TaSi2 [P6222] by r²SCAN+rVV10 on rescaled r²SCAN geometries → formation energy -0.48 eV per atom; vs experimental value: formation enthalpy -115.9 kJ/mol, or -0.4004 eV/atom (298 K)
ZnO(10-10) (wurtzite, P6_3mc, bare surface), ligand transfer O* + MoF6 → O-MoF5* + F*, which hands F to a top Zn atom (originally bonded to 3 O), surface unit cell of 1.34 nm² by transition-state theory on HSE06-D3(BJ)//r²SCAN+rVV10 (remark: not checked against measurements; a higher saddle may lie on the way; the saddle may be that of another motion) → log10 of the rate constant of crossing the barrier in s⁻¹ (from the adsorbed state, 150 °C) 9.1, log10 of the rate constant of crossing the barrier in s⁻¹ (from the adsorbed state, 250 °C) 9.9, log10 of the rate constant of crossing the barrier in s⁻¹ (from the adsorbed state, 350 °C) 10.4
substitutional point defect Cl_N in an unsupported h-BN monolayer by rev-vdW-DF2 (remark: the conduction band edge is a weakly bound state; such values missed their lab check) → transition level below conduction band (+2/+1) 5.25 eV, transition level below conduction band (+1/0) 4.91 eV, transition level below conduction band (0/-1) -0.09 eV
monoclinic HfO2 [P21/c], Si on Hf's site next to Zr on Hf's site, charge 0, C1 symmetry by HSE06 at r²SCAN's lattice (remark: the structure may be metastable in r2SCAN) → mean distance from Si to 3 O neighbours (for the defect's Si) 1.663 Å
Si2H6 on O-precovered W(110) (half monolayer, threefold hollows, 2×1 periodicity), coverage 0.88 per nm², reacted: split into Si2H5 (on W) and H (on W), 1 Si-H bond opened by rev-vdW-DF2 (remark: not checked against measurements; other products may be lower) → reactive adsorption energy from the gas (negative if exothermic) -1.98 eV
elementary step *SiOC(CH3)(CHC(CH3)(O)) → *acac + *Si over Ru(10-11), acac: acetylacetonate by harmonic transition-state theory on rev-vdW-DF2 (remark: this method missed its lab check on barriers) → log10 of the forward rate constant in s⁻¹ (200 °C) 2.9, log10 of the forward rate constant in s⁻¹ (300 °C) 4.8, log10 of the forward rate constant in s⁻¹ (400 °C) 6.1, log10 of the backward rate constant in s⁻¹ (300 °C, per site at unit coverages) 0.6
gaseous GeH3(OH), name: hydroxygermane by CCSD(T)//ωB97X-D3(BJ) (remark: not checked against measurements; the ion is at best metastable) → adiabatic electron affinity -0.77 eV, anion vertical detachment energy 0.64 eV
elementary step N2H4* + Cl* → NH2NH* + HCl* on Cu(111) by optB88-vdW//rev-vdW-DF2 (remark: not checked against measurements) → reaction energy (each species adsorbed separately) 1.20 eV
O vacancy that has trapped two H in amorphous In–Ga–Zn oxide of composition In:Ga:Zn = 2:3:1, average over sites by HISS + transition-state theory with r²SCAN prefactors (remark: a learned potential made the glass; not checked against measurements; in r2SCAN it would probably ionise first at some sites) → log10 of the lowest-barrier hop's rate per second (charge 0, H moves among the metals, at 100 °C) -4.9, log10 of the lowest-barrier hop's rate per second (charge 0, H moves among the metals, at 250 °C) 0.2, log10 of the lowest-barrier hop's rate per second (charge 0, H moves among the metals, at 400 °C) 3.0
Si36N22C28H54 model of a-SiCN:H at 39 at% H, one CO2 molecule, at rest in the deepest energy well of a single cell, centered 2.13 Å from the closest atom of the undisturbed matrix, with a closest contact of 2.25 Å between C and H by r²SCAN+rVV10 (remark: the glass is a bond-switching model; for the intact gas, which may also react with the glass) → harmonic wavenumber of the guest with the glass held still (highest mode) 2400 cm-1, harmonic wavenumber of the guest with the glass held still (2nd highest mode) 1350 cm-1, harmonic wavenumber of the guest with the glass held still (3rd highest mode) 620 cm-1, harmonic wavenumber of the guest with the glass held still (4th highest mode) 600 cm-1, harmonic wavenumber of the guest with the glass held still (5th highest mode) 160 cm-1, harmonic wavenumber of the guest with the glass held still (6th highest mode) 140 cm-1
aqueous reaction HF + H12N4O2Si4 (SMILES O[Si]1(O)N[SiH2]N[SiH2]N[SiH2]N1) → SiF(OH)2(NHSiH2NHSiH2NHSiH2NH2), 1 mol dm⁻³ in pure water, undissociated forms, no explicit solvent by ωB97M-V/C-PCM//B3LYP-D4 (remark: checked against only a few measurements) → Gibbs energy of reaction at 25 °C -56.4 kJ/mol
[La(HO2)2(H2O)5]+ (solvent: water), tricapped trigonal prismatic, singlet, ligand bound by 2 O and 2 OH, protonated at coordinated O ×2; ligand, in any protonation state: peroxide by ωB97M-V/SMD//B3LYP-D4 with 12 explicit outer waters → total intrinsic atomic orbital charge on the outer waters 0.24 e
hydroxyl-terminated α-Al2O3(0001) at a bridging OH coverage of 15.3 nm⁻², surface O atom (bonded to H and 2 Al; accepting an H bond from O; level with the surface's top heavy atom; one of 21 alike) by r²SCAN ΔSCF on r²SCAN+rVV10 geometries → core-level O 1s binding energy (from the vacuum level, calibrated to one measured line) 535.89 eV, core-level O 1s binding-energy shift (relative to the substrate's own line) 1.65 eV, initial-state part of the O 1s shift (relative to the substrate's own line) 0.68 eV, final-state (screening) part of the O 1s shift (relative to the substrate's own line) 0.97 eV
non-crystalline In-Zn oxide of metal composition In:Zn = 1:1, O atom (neighbours In at 2.07 Å (which has 5 O), Zn at 2.12 Å (4 O), In at 2.21 Å (6 O), In at 2.55 Å (5 O); 2.93 Å from the defect) at an O vacancy (charge +2; the missing O was bonded to 3 In; nearest metals In at 1.9 Å, In at 2.1 Å, In at 2.6 Å, Zn at 2.9 Å and Zn at 3.3 Å) by r²SCAN ΔSCF (remark: not checked against measurements; a learned potential made the glass; without the cell's charged background, about 0.2 eV higher per unit of positive charge) → core-level O 1s binding-energy shift (relative to its element's mean in the defect-free film) 0.11 eV
gaseous FeI, name: iron monoiodide by CCSD(T)//ωB97X-D3(BJ) (remark: not checked against measurements; a ground state's spin is unsure) → vertical ionization energy 7.76 eV, adiabatic ionization energy 7.68 eV, adiabatic electron affinity 1.77 eV
one Mn atom on free-standing monolayer 1H-MoSe2 with two Se vacancies, one in each face and as close as they can be, at the transition state for passing through by r²SCAN+rVV10 (remark: the top is a crossing of two electronic states) → distance from the sheet's mid-plane 0.38 Å, Bader charge of Mn 0.41 e, Hirshfeld moment of Mn 2.89 μB, net spin moment 1 μB, shortest Mn-Mo distance 2.28 Å, shortest Mn-Se distance 2.49 Å